Calculated properties

Q: What does RPBE on r2SCAN+rVV10 geometries give for a short-circuited metal-insulator-metal stack (metal: Pd(110), insulator: wurtzite AlN(0001)) (8 cation planes thick, fcc Pd strained to fit the film, abrupt single-domain model) (remark: the same calculation in HSE06 missed its lab check)?
A: The n-type Schottky barrier with polarisation pointing away from the interface is 3.35 eV, the Φ_n (P pointing toward the interface) is 2.53 eV, the hole SBH at the interface on the tail side of the polarization vector is 0.96 eV and the Φ_p (P pointing toward the interface) is 1.78 eV.

Q: What does r2SCAN+rVV10 give for the reaction [C4H7O2]* + MoCl5 → Cl* + [C4H7O2]MoCl4 at a full inhibitor layer of butanoic acid (bound by nPrCOOH + OH* → C4H7O2* + H2O; 3.4 per nm²) on a-SiO2 slab with 4.1 surface OH per nm² (1.45 nm² cell) (remark: not checked against measurements; one patch of a glass that a learned potential made; the slab has a lower form)?
A: The reaction energy to the adsorbed products, relative to the separated reactants is -1.00 eV.

Q: What does DD-RSH-CAM give for interstitial Ti in B-tantalum pentoxide (remark: this charge state isn't settled)?
A: The shortest Ti–O separation, defect charge -2 is 2.01 Å.

Task: estimate the r²SCAN result for boron-doped germanium (Fd-3m) with a substitutional dopant concentration of 3.4×10²⁰ cm⁻³ (0.781 at.%) (periodic array of neutral dopants, at the undoped r2SCAN lattice, no spin-orbit coupling, conduction band edge taken at L) (remark: not checked against measurements).
Answer: Fermi level position below the valence band maximum 0.212 eV and Fermi level position below the conduction band minimum 0.645 eV

Q: What does B2GP-PLYP-D3(BJ)//ωB97X-D3(BJ) give for the reaction MoOCl(NH2)(g) + e⁻ → MoOCl⁺(g) + NH2(g) + 2e⁻ (remark: not checked against measurements; a ground state's spin is unsure)?
A: The thermochemical threshold at 0 K is 11.95 eV.

Task: estimate the B2GP-PLYP-D3(BJ)//ωB97X-D3(BJ) result for the gas-phase dissociative electron attachment e⁻ + SiCl(NMe2)3 → Si(NMe2)3⁻ + Cl (remark: not checked against measurements).
Answer: thermochemical threshold at 0 K 4.13 eV

Q: What does harmonic transition-state theory on r2SCAN+rVV10//rev-vdW-DF2 give for the reaction Ti(N(CH3)2)2Cl* + Al(CH3)3Cl* → Ti(N(CH3)2)2(CH3)Cl* + Al(CH3)2Cl* on Al-terminated Al3Ti(110) (remark: the same calculation in rev-vdW-DF2 missed its lab check on barriers; an adsorbate has partly split; may include the slab's own magnetism)?
A: The base-10 logarithm of the per-site reverse rate constant in s⁻¹ at 300 °C and unit coverages is 1.1.

Task: estimate the a collision-limit estimate on CCSD(T)//PBE0-D3(BJ) result for the gas-phase reaction GaH2Br → GaH2 + Br (remark: not checked against measurements).
Answer: log10(k∞,max/s⁻¹) at 200 °C -26.7, log10(k∞,max/s⁻¹) at 300 °C -19.2 and log10(k∞,max/s⁻¹) at 400 °C -14.0